Computed values

a mean-field microkinetic model on rev-vdW-DF2 (worse than guessing on published processes) run on thermal atomic layer deposition of TaSi2 from TaF5 followed by Si3H8 on the Si-terminated TaSi2(10-12) surface, doses: 10 Pa for 2 s then 100 Pa for 10 s, with 5 s purges (remark: this model missed its lab check; some by-products' volatility is assumed; saturation is unsure, as dense layers rebuild the surface; self-limited growth; the amount may depend on the film's assumed reach) finished: net Si deposition per ALD cycle at 300 °C = 21 atoms/nm², net Ta deposition per ALD cycle at 300 °C = 11 atoms/nm², net Si deposition per ALD cycle at 400 °C = 21 atoms/nm², net Ta deposition per ALD cycle at 400 °C = 10 atoms/nm²